Calculated properties

We ran RPBE on the (11-2) BaCaPd3PtTl2In2 surface (Pm) (remark: on the second side of (11−2), C next to Pt, O to Ca and In) and found that its Ea(CO2(g) dissociative adsorption, RPBE) is 0.59 eV, its dissociation barrier of adsorbed CO2 (RPBE) is 1.10 eV, its ETS for CO2 dissociation in RPBE is 0.59 eV and its RPBE dissociative adsorption energy of CO2 (adjacent fragments) is -0.04 eV. We ran RPBE on the (11-1) pentavanadium octasulfide surface (C2/m) (remark: on (11−1), next to V) and found that its Ea(CO2(g) dissociative adsorption, RPBE) is 2.01 eV, its RPBE dissociative adsorption energy of CO2 (adjacent fragments) is 0.66 eV and its ETS for CO2 dissociation in RPBE is 2.01 eV. When the (10-11) surface of Ca2Pd6Si (R-3m) is calculated with RPBE (remark: on (10−11), C next to Pd, O to Ca and Pd), the Ea(CO2(g) dissociative adsorption, RPBE) is 1.02 eV, the dissociation barrier of adsorbed CO2 (RPBE) is 1.33 eV, the ETS for CO2 dissociation in RPBE is 1.02 eV and the RPBE dissociative adsorption energy of CO2 (adjacent fragments) is 0.52 eV. We ran RPBE on the (001) surface of Pd5AlSi (P4/mmm) (remark: on the PdAl side of (001), nearest to Al and Pd) and found that its Ea(CO2(g) dissociative adsorption, RPBE) is 0.88 eV, its ETS for CO2 dissociation in RPBE is 0.88 eV and its RPBE dissociative adsorption energy of CO2 (adjacent fragments) is 0.47 eV. We ran RPBE on the (111) L12 ErPt3 surface (remark: on (111), nearest to Pt) and found that its Ea(CO2(g) dissociative adsorption, RPBE) is 0.76 eV, its dissociation barrier of adsorbed CO2 (RPBE) is 1.27 eV, its ETS for CO2 dissociation in RPBE is 0.76 eV and its RPBE dissociative adsorption energy of CO2 (adjacent fragments) is 0.33 eV. When the (201) Pd4PtIn2Al surface (Pbam) is calculated with RPBE (remark: on (201), C next to Pd, O to Al and Pd), the Ea(CO2(g) dissociative adsorption, RPBE) is 1.12 eV and the ETS for CO2 dissociation in RPBE is 1.12 eV. When the (100) antiperovskite Ni3InN surface is calculated with RPBE (remark: on the NiIn side of (100), C next to Ni, O to In and Ni), the Ea(CO2(g) dissociative adsorption, RPBE) is 1.07 eV, the ETS for CO2 dissociation in RPBE is 1.07 eV and the RPBE dissociative adsorption energy of CO2 (adjacent fragments) is 0.50 eV. When the (01-11) NiZn2 surface (P-3m1) is calculated with RPBE (remark: on (01−11), nearest to Ni), the Ea(CO2(g) dissociative adsorption, RPBE) is 0.94 eV and the RPBE dissociative adsorption energy of CO2 (adjacent fragments) is -0.27 eV. When the (112) BaRhPdInPb surface (P4/nmm) is calculated with RPBE (remark: on (112), with the saddle 0.24 eV below the gas), the Ea(CO2(g) dissociative adsorption, RPBE) is 0.00 eV. We ran RPBE on the (11-2) Ba2Pd3PtTl2In2 surface (Pm) (remark: on the second side of (11−2), C next to Pt, O to Ba and In) and found that its Ea(CO2(g) dissociative adsorption, RPBE) is 0.71 eV, its dissociation barrier of adsorbed CO2 (RPBE) is 1.10 eV and its ETS for CO2 dissociation in RPBE is 0.71 eV. When the (110) TiAu12 surface (Im-3) is calculated with RPBE (remark: on (110), next to Au), the Ea(CO2(g) dissociative adsorption, RPBE) is 3.09 eV, the ETS for CO2 dissociation in RPBE is 3.09 eV and the RPBE dissociative adsorption energy of CO2 (adjacent fragments) is 2.89 eV. When the (112) TbNiRhAs2 surface (P4/nmm) is calculated with RPBE (remark: on (112), C next to Rh and Tb, O to Ni and Tb), the Ea(CO2(g) dissociative adsorption, RPBE) is 0.55 eV, the dissociation barrier of adsorbed CO2 (RPBE) is 1.03 eV and the ETS for CO2 dissociation in RPBE is 0.55 eV. We ran RPBE on the (0001) surface of Zn2Ti3Nb2N4 (R-3m) (remark: on (0001), next to Zn) and found that its Ea(CO2(g) dissociative adsorption, RPBE) is 1 eV and its ETS for CO2 dissociation in RPBE is 1.00 eV.